DFT results

Compound, Symmetry, Case, Method, Remark, Result
butanal adsorbed on amorphous SiO2 with 4.1 Si-CH3 per nm², -, "coverage 0.69 per nm², intact", ωB97M-V//r2SCAN+rVV10, "not checked against measurements; one small patch, and a learned potential made the glass; at best metastable, as a reacted form is lower in r2SCAN+rVV10", ΔE_ads (negative means binding) -0.60 eV
non-polar Pbcn phase of HfO2 with 3.12% of the cations replaced by In and 3.12% by Ta, -, "fully relaxed Hf30InTaO64 supercell, one special quasi-random structure", r²SCAN, not checked against measurements, calculated electronic band gap (counting any defect levels) 4.80 eV
"bare cubic TaN(100), distorted", -, "reaction Ru(dmpd)2 → C14H21Ru* + H* (by C-H scission, on the surface's metal atoms; Ru(dmpd)2 = bis(2,4-dimethylpentadienyl)ruthenium), at a gas pressure of 10 Pa, in a 1.54 nm² simulation cell", transition-state theory on optB88-vdW//r2SCAN+rVV10, r2SCAN+rVV10 missed its lab check on sticking probabilities; includes a rearrangement of the surface; its electronic state is in doubt; other bonds change too; the adsorbed molecule has a nearly broken bond; the ideal slab's distortion is peculiar to this cell, "log10(net TOF / s⁻¹) at 150 °C, without competing reactions 4.2; log10(net TOF / s⁻¹) at 250 °C, without competing reactions 4.1; log10(net TOF / s⁻¹) at 350 °C, without competing reactions 4.1; log10(net TOF / s⁻¹) at 450 °C, without competing reactions 4.1"
monoclinic HfO2, P21/c, "Ti on Hf's site, net spin 1 μB at charge +1 and 0 μB at charge 0", HSE06, the host also self-traps holes; such energies were too low in their lab check, "vertical valence-band-to-defect transition energy, initial charge +1 1.63 eV"
gas-phase reaction Bi(NiPr2)3 → BiH(NiPr2)2 + iPrN=CMe2, -, -, transition-state theory on r2SCAN-D4//PBE0-D3(BJ), not checked against measurements, log10[k∞(200 °C)/s⁻¹] -4.0; log10[k∞(300 °C)/s⁻¹] -1.0; log10[k∞(400 °C)/s⁻¹] 1.1
AlFI on Al-terminated Al3Ti(110), -, -, r2SCAN+rVV10//rev-vdW-DF2, the same calculation in rev-vdW-DF2 missed its lab check, "E_f (vs. Al(s), HF(g), HI(g), H2(g)) -3.86 eV"
interstitial oxygen near the interface between amorphous HfO2 and the underlying amorphous In3GaZn2O8, -, "5.8 Å into the amorphous In3GaZn2O8 from interface 2, bonded to 1 O at charge +2, bonded to 1 Ga + 2 In + 1 Zn at charge -2, Fermi level at the VBM of amorphous In3GaZn2O8, against O2 molecules", HISS, one site in one model; the defect moves or rebonds away from this site; not converged with the cell's size; not checked against measurements, defect formation energy in charge state +1 0.02 eV; defect formation energy in charge state -2 5.31 eV
"amorphous multicomponent oxide with In, Ga and Zn cations in a mole ratio of 1:3:6", -, "O atom (bonded to 1 Ga and 3 Zn; 3.23 Å from the defect) at an O vacancy (charge +2; the missing O was bonded to 1 Ga and 3 Zn; nearest metals Zn at 2.2 Å, Ga at 2.5 Å, Zn at 2.6 Å, Zn at 2.7 Å and Zn at 3.4 Å)", r²SCAN, "not checked against measurements; a learned potential made the glass; without the cell's charged background, about 0.2 eV higher per unit of positive charge; with the core hole its sign may differ", "ΔE_B(O 1s, initial state) with respect to the pristine-film O average 0.38 eV; initial-state O 1s core-level binding energy shift relative to the same atom in the defect-free structure 0.25 eV"
the Σ17 (410)[001] symmetric tilt grain boundary in diamond-cubic Ge, -, -, r²SCAN, not checked against measurements, work of separation 1.73 J/m²
Br⁻ + GeH⁺ ion-pair channel of gas-phase GeHBr under electron impact, -, -, CCSD(T)//ωB97X-D3(BJ), not checked against measurements, 0 K thermochemical threshold energy 7.90 eV
SrZrO3 (perovskite), -, "orthorhombic Pnma film, (001) epitaxy, isotropic in-plane strain +2%, pseudocubic axes b ≥ a", r2SCAN+rVV10, this method missed its lab check; r2SCAN+rVV10 missed a lab check of how strain shifts anatase's soft mode, soft-mode frequency along the a axis 120 cm-1; polar soft-mode frequency ω_SM along b 120 cm-1; soft-mode frequency (E ∥ c) 114 cm-1; relative contribution of the soft mode to the lattice dielectric constant along a 0.29; soft-mode fraction of the ionic dielectric constant along b 0.29; soft-mode share of the c-axis lattice permittivity 0.12
rock salt-type Al0.75Sc0.25N:La (2.08% of cations), -, "fully relaxed Al35Sc12LaN48 supercell, one special quasi-random structure", HSE06 on r2SCAN+rVV10 geometries, this method missed its lab check, calculated electronic band gap (counting any defect levels) 2.56 eV
reduced-density amorphous InGaZnO4 (ρ = 5.24 g cm⁻³), -, "O atom (bonded to 3 In and 1 Zn; 3.27 Å from the defect) at interstitial H (charge +1; as a hydroxyl; nearest metals In at 2.6 Å, In at 2.7 Å, In at 2.7 Å, Zn at 2.7 Å and Zn at 3.6 Å)", r²SCAN, such values missed their lab check; a learned potential made the glass, ¹⁷O quadrupolar coupling constant C_Q -2.12 MHz; quadrupolar asymmetry parameter η_Q 0.52
"Ti(NMe2)4 adsorbed on Si0.5Ge0.5(100)-(2×1), with one Cl on each dimer atom", -, "coverage 0.82 per nm², reacted: split into TiC6H18N3Cl (with Cl from the surface, unbound) and C2H6N (on Si), 1 Ti-N bond opened", rev-vdW-DF2//r2SCAN+rVV10, not checked against measurements; one random arrangement of the alloy; other products may be lower, "adsorption energy with surface reaction, referenced to the gas-phase molecule (exothermic negative) -1.47 eV"
"amorphous multicomponent oxide with In, Ga and Zn cations in a mole ratio of 1:1:2", -, "In atom (bonded to 5 O and 1 H; to 5 O without the defect; 1.94 Å from the defect) at interstitial H (charge -1; as H on metal; nearest metals In at 1.8 Å, In at 2.0 Å, In at 2.9 Å, Zn at 3.0 Å and Zn at 3.0 Å)", LAK on r2SCAN geometries, "such values missed their lab check, which had only other elements; a learned potential made the glass; usually not the lowest form at this charge; includes a lasting rearrangement of the glass", indium-115 quadrupolar coupling C_Q 175 MHz
gas-phase oxidative addition Ru(cymene) + H2 → RuH2(cymene), -, cymene: p-cymene, r2SCAN-D4 on a saddle from the learned potential OrbMol-v2, not checked against measurements; DFT didn't confirm this saddle, "transition-state electronic energy relative to the separated reactants (triplet path, step 1 of 2) -7.9 kJ/mol"
disilicon dinitride oxide, No. 36, substitutional palladium on the silicon site, r2SCAN with HSE06 band edges, such peaks were too low in GaN, emission peak energy for radiative hole capture in charge state -2 3.09 eV
amorphous In-Ga-O with In:Ga = 1:5, -, "Ga atom (bonded to 5 O; to 4 O without the defect; 3.09 Å from the defect) at an O vacancy holding one H (charge -1; as H on metal; the missing O was bonded to 3 Ga; nearest metals Ga at 2.1 Å, Ga at 2.2 Å, Ga at 2.3 Å, Ga at 3.1 Å and Ga at 3.7 Å)", r²SCAN, "such values missed their lab check; a learned potential made the glass; metals trap two of the electrons, and in HSE06 such forms are almost never as stable as charge +1; includes a lasting rearrangement of the glass", ⁷¹Ga C_Q 9.4 MHz; quadrupolar asymmetry parameter η_Q 0.74
the gas-phase reaction Ir(EtCp)(C2H4)2 → Ir(C2H4)2 + EtCp, -, -, ωB97M(2)//PBE0-D3(BJ), not checked against measurements; far from the other functionals, BDE at 298 K 400.7 kJ/mol
hydroxyl-covered (0001) face of alpha-Al2O3 with 15.3 bridged OH groups/nm², -, "band of the rock of CH3 bonded to Si (mixed with the bend of OH bonded to two Al; the 2nd highest in wavenumber of 3 such; 2 modes per cell) at the reacting site after the step O-H* + SiMe3Cl → O-SiMe3* + HCl, A_cell = 1.4 nm²", r2SCAN+rVV10, such values missed their lab check in r2SCAN+rVV10; the product may have lower forms, harmonic frequency ω of the band's lowest-frequency mode 762 cm-1; harmonic wave number of the uppermost mode in the band 766 cm-1
single interstitial Ir atom in a-Pd78Cu6Si16, -, "atom relaxed after insertion at the largest voids, unweighted mean over sites", r²SCAN, this method missed its lab check; a learned potential made the glass; single hops understate the barrier to diffusion, min E_m (single hop) 0.96 eV
"amorphous multicomponent oxide with In, Ga and Zn cations in a mole ratio of 4:1:1", -, "O atom (neighbours Ga at 1.86 Å (which has 4 O), Ga at 1.90 Å (4 O), In at 2.19 Å (5 O); 2.61 Å from the defect) at interstitial H (charge -1; as H on metal; nearest metals Zn at 1.7 Å, Ga at 1.7 Å, Zn at 2.3 Å, Zn at 2.7 Å and Ga at 3.1 Å)", HSE06 ΔSCF on r2SCAN geometries, "not checked against measurements; a learned potential made the glass; usually not the lowest form at this charge; without the cell's charged background, about 0.2 eV higher per unit of positive charge", ΔE_B(O 1s) with respect to the pristine-film O average 0.34 eV
"Cu2O(100) model of the Cu native oxide, with 5.6 bridging OH sites per nm²", -, "reaction O-H* + HfCl4 → O-HfCl3* + HCl at a full inhibitor layer of (dimethylamino)trimethylsilane (bound by SiMe3(NMe2) + H* → SiC3H9* + C2H7N; 2.8 per nm²), less one molecule per cell,, slab cell with a surface area of 1.43 nm²", optB88-vdW//r2SCAN+rVV10, not checked against measurements, "apparent barrier (transition state vs. separated reactants) -0.47 eV; transition-state energy relative to the adsorbed state 1.11 eV; change in transition-state energy due to the inhibitor (inhibited − uninhibited, most favorable site on each) 0.21 eV; reaction energy with the products still adsorbed, referenced to the separated reactants -0.62 eV; E(separated products) − E(separated reactants) -0.46 eV"
amorphous Ga-Zn-O (Ga:Zn = 1:1), -, -, HSE06, "a learned potential made the glass; this method's gaps are too narrow, to judge by measurements; larger cells give narrower gaps", calculated E_g including tail states 2.94 eV
Al(CH3)I2 adsorbed on Cu(111), -, -, rev-vdW-DF2, this method missed its lab check on binding energies, "ΔG of adsorption at 200 °C and a pressure of 10 Pa, harmonic adsorbate model -0.91 eV; ΔG of adsorption at 300 °C and a pressure of 10 Pa, harmonic adsorbate model -0.65 eV; ΔG of adsorption at 400 °C and a pressure of 10 Pa, harmonic adsorbate model -0.39 eV"
magnesium-doped wurtzite ZnO (50% of cation sites), -, "zero stress, single Zn24Mg24O48 SQS, monodomain state", r2SCAN+rVV10, -, clamped-ion term e33^(0) -0.39 C/m²; ion-relaxation contribution to e33 1.93 C/m²; clamped-ion elastic modulus C33 283 GPa
rutile titanium(IV) oxide, No. 136, "substitutional fluorine on the oxygen site, charge 0, spin 1/2, about Cs symmetry, nucleus: Ti with 6 O at 1.88 to 2.01 Å, 2.84 Å from the atom with the most spin", HSE06, not checked against measurements, quadrupole coupling constant eQV_zz/h for titanium-47 21.6 MHz; electric field gradient asymmetry parameter 0.15
(110)-oriented CuCl surface, -, "ligand transfer Cl* + CF3COOH → CF3COO* + HCl, which hands CF3COO to a top Cu atom (originally bonded to 3 Cl), A = 1.60 nm² per surface cell", rev-vdW-DF2//r2SCAN+rVV10, "r2SCAN+rVV10 missed its lab check on barriers; a higher saddle may lie on the way; no saddle was found; the ligand ends on another atom; the whole slab distorted, so it may not be the real surface", "overall energy barrier, desorption included (largest energy rise from any state to any later state) 1.13 eV"
Al2Sc, No. 227, Sc-rich by 0.2 at.%, RPBE + transition-state theory with r2SCAN vibrations, the same calculation in r2SCAN missed its lab check on diffusion in compounds; a lower path may exist, "activation energy for net-transport (not tracer) diffusion of Al at 300 °C 1.42 eV; log10 D_Al (cm²/s) at 100 °C, net transport, not tracer -21.6; log10 D_Al (cm²/s) at 300 °C, net transport, not tracer -14.9; log10 D_Al (cm²/s) at 400 °C, net transport, not tracer -13.0"
Mg in place of one Pd atom 1.9 Å below the Pd(100) surface, -, -, rev-vdW-DF2, this method missed its lab check on pure metals, "ΔE_sub (Mg from Mg(s), Pd to Pd(s)) -2.26 eV; E_segr from a like site at 3.9 Å depth to this site (negative if exothermic) -0.12 eV"
fcc Ir(111) / D023 Al3Zr(114) junction, -, "bottom-up sequence, lattice matching 28:3 (surface cells), largest strain 1.4%, in-plane rotation of close-packed rows 13° per successive crystal", r2SCAN + Landauer transport, this method missed its lab check on sharp joins of pure metals; an idealized interface, AR 1.95 fΩ m²; ⟨R⟩ for electrons impinging from the bottom Ir lead 85.1 %; average reflection probability of electrons arriving from the overlying Al3Zr 25.5 %; specific Landauer conductance (per unit area) 0.2838 ×10¹⁵ S/m²
the reaction MoOI* → MoO* + I* on Mo(321), -, -, r2SCAN+rVV10//rev-vdW-DF2, this method puts whole depositions too far uphill, "surface reaction energy ΔE, each adsorbate in its own cell -0.05 eV"